Computed values

Crystal; Space group; Case; Method; Remark; Activation energy of diffusion with equilibrium vacancies [eV]; E_a for diffusion at constant c_v [eV]
Zr; P63/mmc; Zn diffusion by exchange with a vacancy, occupying the Zr lattice site, associated with a missing Zr atom; RPBE on r²SCAN geometries; the same calculation in r2SCAN missed its lab check on differences between solutes; 2.78; 0.73